DFT results

Formula; System; Functional; Remark; Result
Cl substituting for Al at the Σ3 (112)[1-10] symmetric tilt grain boundary in L12 Al3Sc; substituting for Al 1.1 Å from the boundary plane, one solute atom per 1.64 nm²; r²SCAN; not checked against measurements; segregation energy from a substitutional site in bulk Al3Sc (negative if bound) -1.10 eV
[Ga(CH3O3S)(H2O)5]2+ (solvent: water); "octahedral, singlet, ligand bound by 1 sulfuryl O; ligand, in any protonation state: methanesulfonate"; ωB97M-V/SMD//B3LYP-D4 with no outer waters; -; "intrinsic atomic orbital charge on Ga 1.39 e; intrinsic atomic orbital charge on the methanesulfonate ligand -0.59 e; mean intrinsic atomic orbital charge per water ligand 0.24 e; intrinsic atomic orbital charge on the most positive H 0.458 e"